First-principles data

formula & system & functional & remark & result \\
\hline
OH-terminated α-Al$_{2}$O$_{3}$(0001) with 15.3 bridging OH nm⁻² & band of the Ru-C stretch of C bonded to O and Ru (mixed with the skeletal bend at C bonded to O and Ru; skeletal bend at Ru bonded to six C and O; one mode per cell) at the reacting site after the step Ru(chd)(CO)3 → Ru(chd)(CO)2* + CO (chd = 1,3-cyclohexadiene), lateral cell size 1.4 nm² & rev-vdW-DF2 & not checked against measurements; the product may have lower forms & out-of-plane IR intensity per cell 0.7 km/mol \\
bare Rh(111) & band of the bend of CH bonded to two C and Ru (the 6th highest in wavenumber of 6 such; 3 modes per cell) at the reacting site after the step RuCp2 → Ru(C5H5)* + C5H5*, 1.0 nm² cell & rev-vdW-DF2 & not checked against measurements; the product may have lower forms & out-of-plane IR intensity per cell 1.5 km/mol \\
pristine Ru(0001) & band of the Ru-O stretch of O bonded to Mo and Ru (mixed with the Mo-Cl stretch of Cl bonded to Mo; the higher in wavenumber of 2 such; one mode per cell) at the reacting site after the step MoO2Cl2 → MoO2Cl* + Cl*, lateral cell size 1.0 nm² & DFT-PBEsol & not checked against measurements; the product may have lower forms & out-of-plane IR intensity per cell 17 km/mol \\
Si(111), with one OH on each top Si atom & band of the Hf-Cl stretch of Cl bonded to Hf (mixed with the motion of the slab's own bonds; 2 modes per cell) at the reacting site after the step O-H* + HfCl4 → O-HfCl3* + HCl, 1.2 nm² cell & r2SCAN+rVV10 & not checked against measurements; an idealized termination; the product may have lower forms; less sure, as it couples to atoms that were held & out-of-plane IR intensity per cell 19 km/mol \\
low-cristobalite SiO$_{2}$(101) (single-silanol coverage: 4.9 nm⁻²) & band of the bend of CH bonded to two C and Hf (mixed with the C-C stretch of CH bonded to two C and Hf; skeletal bend at Hf bonded to six C and two O; the 4th highest in wavenumber of 7 such; one mode per cell) at the reacting site after the step O-H* + Hf(MeCp)2Me(OMe) → O-Hf(MeCp)Me(OMe)* + MeCpH, lateral cell size 1.6 nm² & DFT-PBEsol & not checked against measurements; the product may have lower forms & out-of-plane IR intensity per cell 1.3 km/mol \\
pristine Mo(110) & band of the scissor of CH2 bonded to two Mo and O (one mode per cell) at the reacting site after the step OMe* → H2C=O* + H* (earlier: OMe is adsorbed alone), lateral cell size 1.1 nm² & r2SCAN+rVV10 & not checked against measurements; the product may have lower forms & out-of-plane IR intensity per cell 2.7 km/mol \\
β-Si3N4(0001) with 6.0 NH2 and 6.0 NH per nm² & band of the bend of NH bonded to two Si (mixed with the antisymmetric Si-N stretch of NH bonded to two Si; the 2nd highest in wavenumber of 3 such; one mode per cell) at the reacting site after the step N-H* + HfBr4 → N-HfBr3* + HBr, 1.5 nm² cell & DFT-PBEsol & not checked against measurements; the product may have lower forms & out-of-plane IR intensity per cell 14 km/mol \\
OH-terminated monoclinic HfO$_{2}$(001) (7.6 bridging OH nm⁻²) & band of the antisymmetric Mo-O stretch of O bonded to two Hf and Mo (mixed with the symmetric Hf-O stretch of O bonded to two Hf and Mo; the lower in wavenumber of 2 such; one mode per cell) at the reacting site after the step O-H* + O-MoO2Cl* → (O)2MoO2* + HCl (earlier: MoO2Cl2 binds at O-H and loses Cl as HCl), lateral cell size 1.1 nm² & rev-vdW-DF2 & not checked against measurements; the product may have lower forms; less sure, as it couples to atoms that were held & out-of-plane IR intensity per cell 2.8 km/mol \\
H-terminated Ge(111) (one H per surface Ge atom) & band of the umbrella of CH3 bonded to N (mixed with the antisymmetric deformation of CH3 bonded to N; 6 modes per cell) at the reacting site after the step Ge-H* + Hf(NMe2)4 → Ge-Hf(NMe2)3* + HNMe2, lateral cell size 1.2 nm² & rev-vdW-DF2 & not checked against measurements; the product may have lower forms & out-of-plane IR intensity per cell 7.1 km/mol \\
InGaZnO$_{4}$ (amorphous, surface OH: 6.9 nm⁻²) & band of the bend of OH bonded to In and Zn (the higher in wavenumber of 2 such; one mode per cell) at the reacting site after the step O-H* + O-SiH2(NHtBu)* → (O)2SiH2* + tBuNH2 (earlier: SiH2(NHtBu)2 binds at O-H and loses NHtBu as tBuNH2), lateral cell size 1.2 nm² & rev-vdW-DF2 & not checked against measurements; one small patch, and a learned potential made the glass; the product may have lower forms & out-of-plane IR intensity per cell 0.5 km/mol \\
clean 2×1-reconstructed Si$_{0.75}$Ge$_{0.25}$(001) surface & band of the bend of SiH bonded to three Si (2 modes per cell) at the reacting site after the step AsH3(g) → AsH2* + H* (at the two atoms of one dimer (bare Si and bare Si)), lateral cell size 2.4 nm² & DFT-PBEsol & not checked against measurements; the product may have lower forms; rough, from few k-points & sum of the two in-plane components of the infrared intensity per cell 840 km/mol \\
H-covered In0.5Ga0.5P(001)-2×2 & band of the P-H stretch of PH bonded to Ga, In and P (one mode per cell) at the reacting site before the step Zn(CH3)2(g) + H* → ZnCH3* + CH4(g) (at a surface P atom; with one H on each dimer), 1.3 nm² cell & DFT-PBEsol & not checked against measurements; rough, from few k-points & sum of the two in-plane components of the infrared intensity per cell 3.5 km/mol \\
pristine Ir(111) & band of the C-C stretch of CH3 bonded to C (one mode per cell) at the reacting site before the step Et* + H* → C2H6 (earlier: C2H6 dissociates at a bond to H), lateral cell size 1.0 nm² & r2SCAN+rVV10 & not checked against measurements & out-of-plane IR intensity per cell 1.6 km/mol \\
bare AlN(10-10) & band of the antisymmetric N-C stretch of CH3 bonded to N (one mode per cell) at the reacting site after the step SiMe3(NMe2) → SiMe3* + NMe2*, 0.9 nm² cell & DFT-PBEsol & not checked against measurements; the product may have lower forms & out-of-plane IR intensity per cell 0.1 km/mol \\
clean AlAs(110) slab & band of the antisymmetric C-H stretch of CH3 bonded to C (6 modes per cell) at the reacting site after the step AsH2C(CH3)3(g) → AsHC(CH3)3* + H* (at two bonded surface atoms (bare Al and bare As)), lateral cell size 1.4 nm² & r2SCAN+rVV10 & not checked against measurements; the product may have lower forms & out-of-plane IR intensity per cell 47 km/mol \\
bare Al(111) & band of the skeletal bend at CH bonded to two C (mixed with the skeletal bend at CH bonded to Al and two C; the lower in wavenumber of 2 such; one mode per cell) at the reacting site after the step RuCp2 → Ru(C5H5)* + C5H5*, 1.1 nm² cell & rev-vdW-DF2 & not checked against measurements; the product may have lower forms & out-of-plane IR intensity per cell 0.1 km/mol \\
mixed adlayer of H$_{2}$S, SH and H on sphalerite-structure ZnS(110), formed by adsorbing one molecule per top-layer Zn and dissociating a third of the molecules & band of the Zn-S stretch of SH bonded to Zn (one mode per cell) at the reacting site before the step S-H* + MoO2Cl2 → S-MoO2Cl* + HCl, lateral cell size 1.2 nm² & r2SCAN+rVV10 & not checked against measurements; less sure, as it couples to atoms that were held & out-of-plane IR intensity per cell 5.6 km/mol \\
bare (100) facet of TiN & band of the antisymmetric Ti-N stretch of N bonded to Mo and five Ti (the lower in wavenumber of 2 such; one mode per cell) at the reacting site after the step MoO2Cl2 → MoO2Cl* + Cl*, lateral cell size 1.2 nm² & DFT-PBEsol & not checked against measurements; the product may have lower forms & out-of-plane IR intensity per cell 0.0 km/mol \\
pristine Cu(100) & band of the symmetric N-C stretch of CH3 bonded to N (one mode per cell) at the reacting site after the step SiMe3(NMe2) → SiMe3* + NMe2*, lateral cell size 1.0 nm² & rev-vdW-DF2 & not checked against measurements; the product may have lower forms & out-of-plane IR intensity per cell 11 km/mol \\
bare W(110) & band of the symmetric W-C stretch of C bonded to O, Ru and three W (mixed with the Ru-C stretch of C bonded to O, Ru and three W; one mode per cell) at the reacting site after the step Ru(dmbd)(CO)3 → Ru(dmbd)(CO)2* + CO* (dmbd = 2,3-dimethylbutadiene), 1.1 nm² cell & DFT-PBEsol & not checked against measurements; the product may have lower forms & out-of-plane IR intensity per cell 7.3 km/mol \\